Relaxed structures from a DFT study of these cases:
- N on O's site with added H near the interface of amorphous Al2O3 on amorphous In3GaZn2O8
- N on O's site near the interface of amorphous Al2O3 on amorphous In3GaZn2O8

They can include metastable forms and reference structures, such as a clean host or a free molecule. Learned potentials proposed many of the starting structures, and made any amorphous part.

A periodic cell (Al52Ga10HIn30NO157Zn20, charge +2), relaxed in r2SCAN:
271
Lattice="11 0 0 0 11 0 0 0 26.1985" pbc="T T T"
O 0.373 10.129 0.214
In 8.311 3.491 0.332
O 7.537 9.451 0.283
In 2.546 3.741 0.612
O 5.577 7.117 0.626
Zn 6.88 0.198 0.831
Zn 3.572 0.355 0.767
O 9.284 5.16 1.009
Ga 5.753 5.23 1.054
In 3.494 7.432 1.094
In 9.398 9.132 1.137
O 5.987 3.176 1.164
O 1.349 7.764 1.2
O 3.871 5.193 1.419
In 0.125 6.058 1.442
Zn 0.051 2.478 1.584
O 9.188 2.24 1.726
O 3.296 9.683 1.726
O 3.316 2.04 1.932
Zn 1.358 9.741 1.946
O 1.058 3.994 2.294
O 5.844 0.097 2.486
O 9.449 7.491 2.461
O 0.866 0.821 2.556
O 8.866 10.531 2.626
Zn 8.49 5.705 2.686
In 5.348 2.124 2.803
O 6.56 5.604 2.771
O 3.97 7.252 3.159
Zn 4.123 5.176 3.397
Ga 10.358 0.136 3.501
Ga 2.352 1.531 3.462
Zn 8.887 2.726 3.539
In 4.34 9.456 3.527
O 0.248 9.457 3.638
O 0.577 6.517 3.683
O 7.182 1.948 3.955
O 9.465 4.501 4.041
O 4.717 3.53 4.237
Ga 10.21 7.752 4.163
O 6.195 8.908 4.207
In 7.3 10.682 4.178
O 3.504 0.319 4.298
In 0.652 4.42 4.335
Zn 2.346 7.12 4.275
In 6.457 6.875 4.545
O 10.054 1.499 4.658
O 2.651 5.285 4.829
O 1.784 2.551 4.898
O 8.577 7.126 5.077
O 3.035 8.68 5.234
Zn 1.286 9.498 5.275
In 6.373 2.847 5.634
O 6.878 4.949 5.68
O 8.836 10.135 5.66
Zn 4.333 0.412 6.031
O 6.36 0.454 6.016
O 10.915 8.118 5.968
In 3.209 3.825 6.087
In 8.967 4.997 6.065
O 5.29 6.974 6.31
O 0.112 4.707 6.406
In 9.202 1.008 6.522
Zn 1.253 1.506 6.506
O 4.557 2.305 6.567
O 8.201 2.923 6.794
O 1.366 10.579 6.822
In 8.887 8.386 6.9
Zn 0.417 6.491 7.018
In 3.932 8.221 7.133
Zn 5.915 5.471 7.298
O 10.751 1.663 7.676
O 2.168 2.829 7.713
O 9.392 6.404 7.673
O 4.327 10.279 7.676
O 1.853 7.61 7.853
O 4.219 4.699 8.022
Ga 0.939 9.285 8.029
In 6.457 10.732 8.022
O 7.208 8.744 8.12
O 8.357 0.573 8.451
In 4.086 2.551 8.585
O 10.22 9.122 8.746
In 7.773 2.779 8.877
In 0.335 3.18 8.902
O 6.845 4.805 8.927
O 5.944 1.686 8.961
Zn 8.626 5.625 9.263
O 4.347 7.959 9.301
O 9.462 3.871 9.687
O 1.83 9.631 9.667
Zn 2.343 7.395 9.791
In 3.919 10.076 9.871
O 3.082 1.129 10.027
In 4.862 5.256 9.982
In 6.596 8.219 10.047
Zn 1.273 0.384 10.053
In 9.287 0.151 10.229
O 6.003 10.259 10.249
O 1.711 3.898 10.309
Ga 10.18 8.086 10.32
O 8.544 7.209 10.444
O 10.884 1.474 10.503
O 4.584 3.297 10.642
O 0.572 6.965 10.636
O 7.955 1.711 10.917
Zn 5.963 1.609 10.951
Ga 2.889 2.718 11.068
O 3.203 6.195 11.152
O 6.035 6.481 11.17
O 9.867 9.556 11.499
In 9.268 2.97 11.875
In 1.334 5.364 11.858
O 3.698 9.542 11.986
Zn 7.918 6.389 12.165
In 4.499 7.451 12.301
O 10.895 3.966 12.491
O 7.965 4.534 12.573
O 6.245 8.592 12.628
O 5.272 1.241 12.703
Zn 5.502 10.352 12.776
N 2.506 2.371 12.863
O 2.695 3.819 13.092
H 3.328 1.895 13.246
O 10.076 1.414 13.318
Ga 9.897 9.028 13.298
O 8.685 7.625 13.488
In 2.447 9.388 13.628
Ga 0.866 1.609 13.676
O 0.586 8.42 13.758
O 0.895 5.72 13.988
O 3.41 7.491 13.999
Ga 5.932 2.041 14.214
O 5.662 3.886 14.173
Al 10.928 4.288 14.216
Al 7.527 4.248 14.267
O 1.499 0.066 14.44
O 7.727 2.438 14.452
Zn 3.852 4.393 14.524
In 7.094 8.518 14.578
O 6.324 10.478 14.657
O 9.409 9.977 14.827
O 0.801 2.952 14.911
O 9.383 4.581 14.979
Al 0.711 7.123 14.971
In 9.161 1.119 15.256
O 7.227 5.734 15.332
O 3.037 9.377 15.682
O 5.234 1.595 15.922
O 4.028 5.782 15.929
O 10.173 7.277 15.868
Al 3.625 7.642 15.87
O 5.595 7.705 15.939
Al 8.915 6.008 15.967
O 1.898 6.899 16.216
Al 1.839 10.557 16.223
Al 6.128 0.076 16.291
O 2.993 3.548 16.313
Al 9.744 8.991 16.312
Al 5.748 5.88 16.413
O 8.053 8.484 16.604
Al 1.166 2.67 16.656
Al 2.334 5.219 16.734
O 7.806 0.425 16.796
O 10.334 2.076 16.809
O 2.031 1.157 16.866
O 0.289 9.759 16.888
Al 4.525 2.873 16.987
O 0.602 4.377 17.105
O 5.717 4.194 17.222
O 5.475 9.865 17.387
Al 9.722 3.603 17.497
O 8.836 5.173 17.521
Al 6.518 8.302 17.496
O 7.997 2.899 17.895
O 3.836 7.776 17.861
O 6.594 6.435 17.973
Al 7.229 4.478 18.147
O 2.587 10.269 18.192
Al 7.888 1.231 18.374
Al 4.082 9.425 18.369
O 4.173 2.024 18.46
O 2.528 5.337 18.475
Al 0.821 9.647 18.646
Al 2.505 1.121 18.725
O 1.39 2.602 18.752
Al 2.695 6.999 18.966
Al 1.08 4.417 19.122
O 6.441 0.608 19.191
O 1.303 8.028 19.152
O 6.808 8.584 19.247
O 10.163 3.527 19.268
O 10.134 9.129 19.254
O 9.303 0.895 19.392
O 0.793 0.241 19.539
Al 10.854 1.869 19.547
O 0.003 5.782 19.513
Al 7.19 6.856 19.709
O 7.48 4.788 19.895
Al 10.648 7.482 19.938
Al 5.037 1.556 19.971
Al 9.402 5.089 20.056
O 8.896 6.863 20.076
O 4.512 9.391 20.155
Al 6.36 10.015 20.324
Al 9.453 10.363 20.283
O 3.325 0.893 20.413
O 3.415 6.82 20.555
O 5.88 2.869 20.94
O 1.836 4.32 20.887
O 5.905 6.431 20.878
O 7.954 10.223 21.105
O 0.434 1.928 21.27
Al 6.09 4.679 21.321
Al 4.8 7.796 21.314
O 5.539 0.392 21.42
Al 0.941 0.214 21.472
Al 3.764 10.494 21.515
Al 2.932 5.516 21.632
O 0.142 7.462 21.648
O 2.054 9.842 21.556
O 10.404 10.418 21.744
O 9.757 4.702 21.75
O 6.15 8.804 21.973
Al 1.379 3.11 22.094
O 4.347 4.592 22.199
Al 6.428 1.731 22.267
Al 1.693 8.178 22.413
Al 0.138 5.791 22.583
O 3.618 8.312 22.603
O 8.12 2.173 22.696
Al 7.558 9.522 22.676
O 7.147 4.805 22.825
O 1.915 6.339 22.801
Al 8.71 3.905 22.932
O 2.774 2.415 22.982
O 0.687 4.084 23.324
O 3.949 10.914 23.334
O 0.993 0.443 23.444
Al 10.459 9.998 23.446
Al 4.126 3.421 23.52
O 8.992 8.875 23.487
O 7.026 10.997 23.647
O 5.569 2.389 23.688
Al 2.626 0.891 23.897
O 0.747 8.82 23.891
O 10.114 5.973 24.004
O 5.008 6.42 24.075
Al 8.355 1.24 24.239
Al 6.552 5.731 24.244
Al 4.117 7.872 24.223
Al 5.371 10.753 24.383
Al 9.287 7.393 24.494
O 9.798 0.294 24.578
O 9.286 3.499 24.573
O 7.572 7.078 24.848
O 5.362 9.054 24.842
Al 10.983 4.083 24.924
O 4.001 3.393 25.299
Al 0.479 0.701 25.366
O 2.797 8.032 25.364
O 2.307 0.752 25.582
Al 5.673 2.586 25.604
O 6.578 4.565 25.578
O 7.435 1.751 25.664
Al 1.007 8.446 25.658
O 5.164 0.746 25.847
O 0.369 2.45 25.824
Al 6.544 8.17 25.836
O 10.242 7.847 25.896
O 1.053 5.028 25.996

A periodic cell (Al52Ga10HIn30NO157Zn20, charge +4), relaxed in r2SCAN:
271
Lattice="11 0 0 0 11 0 0 0 26.1985" pbc="T T T"
O 7.561 9.439 0.323
O 0.344 10.094 0.251
In 8.272 3.434 0.447
In 2.574 3.768 0.652
O 5.594 7.135 0.67
Zn 6.868 0.172 0.845
Zn 3.566 0.369 0.796
O 9.298 5.085 1.064
Ga 5.775 5.247 1.068
In 3.525 7.464 1.12
O 6.02 3.165 1.212
O 1.381 7.747 1.207
In 9.43 9.146 1.156
O 3.896 5.219 1.445
In 0.133 6.053 1.413
Zn 0.098 2.447 1.627
O 9.24 2.239 1.843
O 3.312 9.696 1.764
O 3.349 2.054 1.946
Zn 1.376 9.737 1.962
O 1.106 3.973 2.306
O 9.494 7.453 2.42
O 5.888 0.097 2.528
O 0.899 0.814 2.63
Zn 8.524 5.687 2.731
O 8.925 10.53 2.707
O 6.595 5.609 2.791
In 5.375 2.116 2.856
O 4.062 7.287 3.195
Zn 4.184 5.205 3.409
Ga 2.392 1.558 3.477
In 4.407 9.535 3.536
Ga 10.409 0.121 3.617
O 0.272 9.427 3.615
Zn 9.015 2.686 3.678
O 0.643 6.505 3.659
O 7.254 1.961 3.963
O 9.589 4.49 4.126
Ga 10.25 7.723 4.109
In 7.372 10.731 4.243
O 3.635 0.437 4.318
O 4.769 3.556 4.265
In 0.753 4.456 4.344
Zn 2.414 7.158 4.269
O 6.221 8.989 4.329
In 6.453 6.931 4.512
O 10.192 1.482 4.832
O 1.844 2.611 4.906
O 2.692 5.328 4.857
O 8.576 7.127 5.006
O 3.064 8.768 5.219
Zn 1.28 9.455 5.276
In 6.516 2.815 5.683
O 6.923 4.916 5.698
O 8.926 10.215 5.722
O 10.929 8.074 5.872
In 3.37 3.837 6.027
Zn 4.443 0.51 6.055
O 6.467 0.534 6.094
In 8.99 5.04 6.069
O 5.264 6.973 6.258
Zn 1.307 1.562 6.486
O 0.211 4.731 6.617
O 4.702 2.378 6.657
O 1.071 10.665 6.71
In 9.449 0.943 6.771
O 8.404 2.895 6.815
In 8.915 8.429 6.84
Zn 0.436 6.616 7.051
In 4.005 8.338 7.09
Zn 5.89 5.476 7.236
O 2.269 2.867 7.643
O 9.378 6.46 7.588
O 4.346 10.416 7.697
O 1.881 7.758 7.827
O 10.984 1.72 8.043
O 4.191 4.762 8.002
O 7.158 8.836 7.954
Ga 0.948 9.412 8.054
In 6.532 10.861 8.113
In 0.461 3.724 8.537
O 10.244 9.007 8.595
O 8.475 0.652 8.704
In 4.105 2.624 8.66
In 7.815 2.837 8.836
O 6.845 4.826 8.867
O 5.97 1.754 9.053
Zn 8.498 5.832 9.155
O 4.298 8.074 9.216
Zn 1.152 0.941 9.496
O 9.528 4.132 9.504
O 1.772 10.074 9.568
Zn 2.348 7.396 9.713
In 6.547 8.27 9.829
In 4.846 5.374 9.89
In 3.859 10.202 9.863
O 3.006 1.418 10.207
O 1.625 4.035 10.268
Ga 10.172 8.192 10.274
O 5.986 10.248 10.287
O 8.515 7.33 10.386
O 0.581 7.054 10.599
In 9.191 0.445 10.728
O 4.625 3.463 10.666
O 10.96 1.521 10.898
Zn 5.951 1.943 11.045
O 7.941 2.178 10.977
O 6.027 6.614 10.985
O 3.208 6.268 11.074
Ga 2.906 3.041 11.257
O 9.856 9.606 11.435
In 9.029 3.857 11.528
H 2.081 0.239 11.792
In 1.34 5.447 11.86
O 3.732 9.502 11.922
Zn 7.819 6.92 12.236
In 4.54 7.439 12.235
N 1.97 0.92 12.571
O 10.748 3.738 12.569
O 7.774 5.003 12.607
O 5.364 1.19 12.673
O 6.287 8.462 12.748
Zn 5.646 10.301 12.656
Ga 0.123 1.873 12.759
O 2.644 3.906 12.84
O 9.808 0.588 13.164
Ga 9.922 9.505 13.356
O 8.806 7.978 13.528
O 2.497 0.533 13.621
In 2.554 9.265 13.607
O 0.631 5.793 13.791
O 0.598 8.677 13.874
O 3.48 7.442 13.96
O 5.679 3.834 14.139
Ga 5.966 1.987 14.21
Al 7.51 4.296 14.239
Zn 3.823 4.241 14.304
O 7.77 2.454 14.382
Al 10.98 4.213 14.407
O 0.539 2.442 14.498
O 6.36 10.454 14.646
In 7.145 8.513 14.697
O 9.307 4.564 14.866
Al 0.594 7.157 14.882
O 9.503 10.004 15.137
In 9.098 1.058 15.248
O 7.205 5.73 15.366
O 2.993 9.393 15.64
O 3.991 5.688 15.836
Al 3.605 7.561 15.832
O 5.237 1.529 15.902
O 10.134 7.194 15.918
Al 8.912 5.886 15.985
O 1.878 6.878 16.039
O 5.553 7.645 15.979
O 2.991 3.38 16.116
O 0.71 4.338 16.147
Al 1.117 2.521 16.223
Al 6.091 0.007 16.291
Al 5.695 5.809 16.384
Al 2.311 5.134 16.5
Al 9.745 8.884 16.472
Al 1.895 10.32 16.602
O 10.277 2.111 16.722
O 8.033 8.424 16.722
O 7.735 0.389 16.833
O 1.882 1.031 16.791
Al 4.481 2.789 16.931
O 0.331 9.578 17.068
O 5.634 4.139 17.204
O 5.431 9.786 17.391
O 8.771 4.993 17.505
Al 6.478 8.214 17.539
Al 9.426 3.348 17.591
O 3.738 7.718 17.836
O 7.784 2.775 18.006
O 6.54 6.336 18.005
Al 7.098 4.431 18.186
O 2.346 5.24 18.291
O 2.601 10.218 18.273
Al 7.772 1.09 18.441
O 4.109 1.972 18.443
Al 4.093 9.328 18.432
O 1.319 2.603 18.748
Al 2.446 1.137 18.756
Al 0.776 9.549 18.836
Al 2.638 6.866 18.926
O 6.337 0.484 19.241
O 1.274 7.913 19.227
O 10.05 3.414 19.257
Al 1.171 4.321 19.301
O 6.727 8.492 19.297
O 9.261 0.804 19.386
O 10.107 9.045 19.374
O 0.007 5.637 19.543
O 0.779 0.211 19.563
Al 10.813 1.806 19.573
Al 7.152 6.766 19.743
O 7.428 4.72 19.926
Al 4.978 1.504 20.005
O 8.882 6.751 20.015
Al 10.615 7.359 19.983
Al 9.362 4.977 20.055
O 4.455 9.313 20.201
Al 9.397 10.306 20.346
O 3.267 0.866 20.439
Al 6.298 9.933 20.394
O 3.404 6.679 20.506
O 5.885 6.363 20.931
O 5.838 2.795 20.985
O 1.91 4.228 20.952
O 7.897 10.175 21.147
O 0.417 1.905 21.284
Al 4.767 7.724 21.321
Al 6.067 4.606 21.377
Al 0.911 0.189 21.54
O 5.466 0.328 21.46
Al 3.719 10.453 21.546
O 2.003 9.786 21.562
O 9.743 4.638 21.75
Al 2.944 5.479 21.708
O 0.071 7.384 21.697
O 10.363 10.407 21.789
O 6.105 8.755 22.008
Al 1.374 3.039 22.165
Al 6.421 1.634 22.322
O 4.349 4.556 22.274
Al 1.639 8.123 22.442
Al 0.079 5.722 22.63
O 3.567 8.212 22.596
O 8.107 2.166 22.683
Al 7.501 9.502 22.738
O 1.857 6.278 22.821
O 7.134 4.779 22.868
O 2.774 2.376 23.048
Al 8.695 3.892 22.963
O 0.634 4.019 23.358
O 3.909 10.84 23.374
O 0.988 0.431 23.456
O 8.946 8.837 23.529
Al 10.396 9.956 23.484
O 6.997 0.028 23.639
Al 4.133 3.373 23.576
O 5.565 2.336 23.737
Al 2.617 0.845 23.945
O 0.711 8.794 23.908
O 9.99 5.862 24.018
O 4.993 6.406 24.128
Al 4.125 7.875 24.233
Al 8.434 1.37 24.284
Al 6.537 5.713 24.279
Al 5.364 10.757 24.404
Al 9.266 7.342 24.528
O 9.788 0.274 24.604
O 9.25 3.326 24.596
O 5.39 9.048 24.844
O 7.558 7.053 24.894
Al 10.954 3.968 24.972
Al 0.458 0.654 25.396
O 4.011 3.369 25.352
O 2.808 8.056 25.374
O 2.278 0.694 25.621
O 6.585 4.549 25.616
O 7.437 1.718 25.724
Al 5.677 2.56 25.651
Al 1.016 8.422 25.674
O 5.155 0.727 25.883
O 0.336 2.384 25.869
O 10.26 7.788 25.909
Al 6.558 8.171 25.864
O 1.027 4.97 25.993

A periodic cell (Al52Ga10HIn30NO157Zn20, charge +2), relaxed in r2SCAN:
271
Lattice="11 0 0 0 11 0 0 0 26.1985" pbc="T T T"
O 7.554 9.452 0.312
O 0.331 10.057 0.253
In 8.249 3.438 0.507
In 2.571 3.735 0.689
O 5.572 7.151 0.693
Zn 3.592 0.333 0.801
Zn 6.901 0.199 0.851
O 9.264 5.092 1.096
Ga 5.763 5.256 1.089
In 3.49 7.442 1.12
O 6.004 3.152 1.221
O 1.343 7.71 1.193
In 9.414 9.11 1.153
O 3.883 5.205 1.444
In 0.115 6.003 1.448
Zn 0.08 2.395 1.674
O 9.221 2.19 1.838
O 3.298 9.664 1.765
O 3.331 2.019 1.942
Zn 1.363 9.71 1.971
O 1.087 3.935 2.322
O 9.483 7.436 2.415
O 5.884 0.077 2.507
O 0.887 0.76 2.644
O 8.905 10.487 2.706
O 6.573 5.595 2.805
Zn 8.508 5.673 2.785
In 5.356 2.091 2.872
O 4.012 7.252 3.185
Zn 4.162 5.189 3.423
Ga 2.381 1.519 3.486
In 4.387 9.487 3.547
Ga 10.381 0.066 3.639
O 0.613 6.452 3.65
O 0.258 9.38 3.611
Zn 8.99 2.642 3.68
O 7.223 1.941 3.97
O 9.56 4.448 4.133
Ga 10.227 7.681 4.114
In 7.35 10.696 4.249
O 3.659 0.418 4.293
O 4.746 3.542 4.263
Zn 2.375 7.121 4.28
O 6.206 8.939 4.317
In 0.724 4.404 4.387
In 6.436 6.878 4.567
O 10.161 1.444 4.823
O 1.835 2.569 4.9
O 2.66 5.297 4.859
O 8.556 7.073 4.987
O 3.047 8.733 5.199
Zn 1.256 9.399 5.281
In 6.491 2.77 5.716
O 6.901 4.876 5.747
O 8.928 10.167 5.695
O 10.908 8.011 5.863
Zn 4.42 0.484 6.061
O 6.457 0.503 6.085
In 3.362 3.842 6.058
In 8.979 4.952 6.106
O 5.19 6.877 6.256
Zn 1.319 1.533 6.511
O 0.164 4.668 6.624
O 4.663 2.35 6.663
O 1.09 10.616 6.702
In 9.443 0.892 6.78
O 8.39 2.846 6.815
In 8.883 8.38 6.839
Zn 0.395 6.546 7.08
In 3.978 8.289 7.093
Zn 5.871 5.436 7.314
O 2.23 2.913 7.602
O 9.331 6.411 7.587
O 4.337 10.352 7.639
O 1.86 7.691 7.783
O 7.102 8.767 7.905
O 10.991 1.641 8.016
Ga 0.917 9.342 8.027
O 4.185 4.723 8.078
In 6.511 10.818 8.118
O 10.206 8.939 8.548
In 0.475 3.612 8.639
O 8.458 0.599 8.687
In 4.034 2.585 8.694
In 7.812 2.796 8.848
O 6.83 4.773 8.923
O 5.961 1.746 9.011
Zn 8.487 5.779 9.185
O 4.269 8.078 9.204
Zn 1.123 0.797 9.54
O 9.537 4.096 9.506
O 1.714 9.874 9.591
Zn 2.298 7.448 9.722
In 6.481 8.205 9.8
In 3.833 10.206 9.835
O 3.029 1.223 9.946
In 4.774 5.241 10.028
Ga 10.148 8.128 10.243
O 6.008 10.211 10.225
O 1.698 3.842 10.354
O 8.462 7.308 10.365
O 0.515 6.923 10.507
In 9.174 0.398 10.739
O 10.881 1.55 10.794
O 4.532 3.309 10.758
Zn 5.951 1.883 11.002
O 7.932 2.147 10.96
O 5.958 6.577 11.015
O 3.166 6.296 11.057
O 9.872 9.547 11.387
Ga 2.875 2.774 11.521
In 9.091 3.758 11.547
H 2.167 0.469 11.79
In 1.371 5.371 11.835
O 3.772 9.533 11.887
Zn 7.798 6.908 12.23
In 4.467 7.494 12.234
N 2.075 1.193 12.497
O 10.817 3.659 12.572
O 7.856 4.98 12.595
O 5.461 1.176 12.666
Ga 0.229 1.738 12.713
O 6.279 8.442 12.744
Zn 5.618 10.285 12.656
O 2.695 4.029 12.907
O 9.804 0.534 13.068
Ga 9.964 9.505 13.32
O 8.816 7.99 13.509
In 2.574 9.563 13.634
O 2.573 0.652 13.734
O 0.583 5.801 13.744
O 0.642 8.719 13.836
O 3.425 7.626 13.954
Ga 6.021 1.982 14.199
O 5.742 3.836 14.155
Al 7.555 4.304 14.233
Zn 3.896 4.293 14.306
O 7.832 2.459 14.372
Al 10.983 4.193 14.367
O 0.355 2.348 14.555
In 7.165 8.535 14.67
O 6.363 10.457 14.651
Al 0.644 7.188 14.803
O 9.329 4.564 14.894
O 9.539 10.045 15.109
In 9.235 1.118 15.202
O 7.237 5.766 15.352
O 3.025 9.438 15.709
O 4.021 5.747 15.799
Al 3.596 7.625 15.789
O 5.307 1.565 15.916
O 10.179 7.232 15.877
Al 8.951 5.932 15.962
O 1.888 6.887 16.012
O 5.578 7.691 15.979
O 3.037 3.416 16.121
O 0.752 4.333 16.091
Al 1.119 2.526 16.194
Al 6.149 0.037 16.285
Al 5.719 5.864 16.361
Al 9.783 8.918 16.426
Al 2.339 5.154 16.468
Al 1.913 10.387 16.604
O 8.074 8.452 16.714
O 7.795 0.43 16.813
O 1.915 1.094 16.85
O 10.32 2.115 16.831
Al 4.526 2.826 16.914
O 0.345 9.641 17.067
O 5.656 4.196 17.195
O 5.471 9.83 17.404
O 8.803 5.053 17.506
Al 6.513 8.258 17.525
Al 9.45 3.401 17.584
O 3.753 7.747 17.838
O 7.807 2.834 18.004
O 6.566 6.382 18.001
Al 7.12 4.491 18.17
O 2.343 5.274 18.274
O 2.611 10.267 18.294
Al 7.81 1.14 18.41
O 4.153 2.03 18.443
Al 4.1 9.364 18.398
Al 2.484 1.2 18.747
O 1.358 2.645 18.813
Al 0.791 9.598 18.828
Al 2.638 6.901 18.906
O 6.376 0.54 19.229
O 10.085 3.472 19.248
O 1.285 7.96 19.223
Al 1.171 4.365 19.302
O 6.746 8.53 19.294
O 9.271 0.86 19.402
O 10.121 9.089 19.376
O 0.018 5.696 19.527
O 0.777 0.242 19.587
Al 10.832 1.849 19.56
Al 7.162 6.806 19.738
O 7.44 4.771 19.92
Al 5.02 1.56 19.995
Al 9.376 5.021 20.033
O 8.892 6.795 20.03
Al 10.624 7.409 19.972
O 4.465 9.359 20.186
Al 9.411 10.354 20.339
O 3.295 0.93 20.431
Al 6.311 9.985 20.364
O 3.393 6.713 20.502
O 5.885 6.405 20.928
O 5.866 2.844 20.999
O 1.887 4.286 20.976
O 7.907 10.206 21.134
O 0.41 1.935 21.298
Al 4.761 7.77 21.3
O 5.493 0.382 21.442
Al 6.09 4.649 21.382
Al 0.909 0.22 21.538
Al 3.74 10.523 21.515
O 2.028 9.833 21.573
O 9.785 4.642 21.708
Al 2.939 5.525 21.721
O 0.083 7.425 21.687
O 10.364 10.431 21.794
O 6.092 8.799 22.006
Al 1.356 3.079 22.171
Al 6.457 1.681 22.341
O 4.346 4.592 22.28
Al 1.641 8.157 22.439
Al 0.058 5.752 22.61
O 3.561 8.199 22.599
O 8.126 2.266 22.728
Al 7.487 9.553 22.72
O 1.831 6.299 22.843
O 7.142 4.842 22.884
Al 8.76 4.048 23.033
O 2.757 2.412 23.063
O 3.926 10.876 23.346
O 0.604 4.038 23.387
O 0.992 0.456 23.461
O 8.918 8.869 23.518
Al 10.375 9.971 23.48
O 6.985 0.068 23.617
Al 4.128 3.405 23.581
O 5.563 2.378 23.741
Al 2.626 0.86 23.937
O 9.799 5.867 23.872
O 0.7 8.818 23.904
O 4.953 6.4 24.179
Al 4.104 7.881 24.24
Al 8.499 1.474 24.306
Al 6.509 5.733 24.304
Al 5.368 10.775 24.391
Al 9.201 7.361 24.494
O 9.796 0.295 24.609
O 9.293 3.324 24.651
O 7.51 7.086 24.905
O 5.358 9.067 24.851
Al 0.017 3.84 25.021
Al 0.489 0.596 25.399
O 3.994 3.368 25.36
O 2.78 8.048 25.373
O 2.307 0.613 25.607
O 6.576 4.564 25.637
O 7.44 1.742 25.721
Al 5.671 2.567 25.653
Al 0.986 8.398 25.667
O 5.161 0.737 25.874
O 0.402 2.313 25.909
O 10.232 7.765 25.858
Al 6.521 8.197 25.883
O 1.004 4.93 26.01
